Simulation summary

AM05 run on Ni2 Pd1 Sc3 (space group P4/mmm), Co incorporated on the Ni sublattice (Co_Ni), 1/8 substitution (remark: doubtful: it includes the strain energy of another functional's geometry) finished: substitution energy = 0.24 eV
HSE06 run on S2 Sb1, Te incorporated on the S sublattice (Te_S) (next to 1 Sb) in a sheet, 1/20 substitution (remark: doubtful: the cells may differ in a second way, such as a distortion that only some of them made, so their differences needn't come from the stated change) finished: lattice constant a = 4.014 Å, lattice constant b = 14.11 Å, change in area per atom = 4.738 %
SG4 run on Nb1 Ta1 W14 (space group Cmmm), neutral Ta-on-W antisite defect (Ta_W) (site 4 of 6), simulation box of 32 atoms finished: density of states within about 0.4 eV of the Fermi level = 0.401 states/eV per atom
LDA run on N15 O1 Pd8 (space group R-3), dopants on nearby sites finished: calculated gap between filled and empty levels = 0.000 eV